Crystal, System, Method, Remark, Result
clean TiN (100) facet, "reaction [C2H3O2]* + WF6 → F* + [C2H3O2]WF5* at a full inhibitor layer of acetic acid (bound by AcOH → C2H3O2* + ½ H2; 5.6 per nm²), less one molecule per cell,, lateral cell area: 1.78 nm²", optB88-vdW//r2SCAN+rVV10, not checked against measurements; other bonds change too, energy of the adsorbed products relative to the separated reactants -0.83 eV
CH₂CC* → CHCC* + H* on the Al-terminated Al₃Ta(110) surface, -, rev-vdW-DF2, not checked against measurements, reaction energy for separately adsorbed reactants and products -0.10 eV
amorphous Al₂O₃ with 7.2 OH/nm², "reaction O-[C3H9Si]* + AlMe3 → O-AlMe2* + [C3H9Si]Me (AlMe3 = trimethylaluminium) at a full inhibitor layer of (dimethylamino)trimethylsilane (bound by SiMe3(NMe2) + H* → SiC3H9* + C2H7N; 2.7 per nm²), less one molecule per cell,, lateral cell area: 1.11 nm²", ωB97M-V//r2SCAN+rVV10, not checked against measurements; one patch of a glass that a learned potential made; the slab has a lower form, energy of the adsorbed products relative to the separated reactants -1.08 eV; net reaction energy with reactants and products at infinite separation -0.40 eV
splitting of Al(CH₂CHCH₂)I₂* into AlI₂* + CH₂CHCH₂* on the mixed aluminum/nickel-terminated NiAl(110) surface, -, RPBE//rev-vdW-DF2, this method puts whole depositions too far uphill; a bond is so stretched that an adsorbate may be little more than its pieces, reaction energy for separately adsorbed reactants and products 0.24 eV
bare (110) face of tungsten, "reaction 2 SiC4H11O3* → SiC4H10O3* + C4H10 + SiH2O3* at a full inhibitor layer of butyltrihydroxysilane (bound by Si(nBu)(OH)3 → SiC4H11O3* + ½ H2; 5.4 per nm²), lateral cell area: 1.48 nm²", RPBE//r2SCAN+rVV10, r2SCAN+rVV10 missed its lab check on layers' densities and losses; other bonds change too; the products may lie far above their lowest places, energy of reaction to the adsorbed products -0.92 eV
4H-SiC(0001):H (1 H per top Si), "etch step (*C)2SiH2 + H(g) → (*C)SiH2• + *CH (H• breaking the Si-C back bond, from the C side; once the site has reacted with 1 H2), periodic slab with a lateral area of 0.98 nm²", HSE06-D3(BJ)//r2SCAN+rVV10, not checked against measurements; on the hexagonally stacked one of this polytype's two terraces; other bonds change too, reaction energy ΔE_r (product relative to isolated reactants) -0.08 eV
reaction of adsorbed cyclo[CH(O)CH₂CH₂CHCHCH₂CH₂CH] with adsorbed O to adsorbed cyclo[CCH₂CH₂CH(O)CHCH₂CH₂CH] and OH on Ru(0001), -, rev-vdW-DF2, not checked against measurements, reaction energy for separately adsorbed reactants and products 0.27 eV
MoO(OH)(ad) → Mo(OH)(ad) + O(ad) on β-Mo₂N(001) (Mo/N-terminated), -, optB88-vdW//rev-vdW-DF2, this method puts whole depositions too far uphill, reaction energy for separately adsorbed reactants and products 1.41 eV
CCCC* → 2 C2* on Ir(211), -, RPBE//rev-vdW-DF2, not checked against measurements, reaction energy for separately adsorbed reactants and products -1.01 eV
reaction MoH2(EtCp)* → MoH2* + (EtCp)* on Mo(110), -, optB88-vdW//rev-vdW-DF2, this method puts whole depositions too far uphill, reaction energy for separately adsorbed reactants and products 0.15 eV
AlClI_ad → AlCl_ad + I_ad on Al-terminated γ-TiAl (110), -, rev-vdW-DF2, this method puts whole depositions too far uphill, reaction energy for separately adsorbed reactants and products 0.16 eV
non-crystalline Si₃N₄ with 4.3 surface NH₂ and 4.3 surface NH per square nanometer, "reaction [C5H7O2]* + Mo(MeCp)(CO)2(NO) → [C5H7O2]Mo(MeCp)(CO)(NO)* + CO (Mo(MeCp)(CO)2(NO) = dicarbonyl(methylcyclopentadienyl)(nitrosyl)molybdenum) at a full inhibitor layer of acetylacetone (enol) (bound by Hacac + NH2* → C5H7O2* + NH3; 3.4 per nm²), less one molecule per cell,, lateral cell area: 1.16 nm²", optB88-vdW//r2SCAN+rVV10, not checked against measurements; its edge-sharing tetrahedra may be unusually reactive; one patch of a glass that a learned potential made; the slab has a lower form, energy of the adsorbed products relative to the separated reactants 0.02 eV; net reaction energy with reactants and products at infinite separation 0.35 eV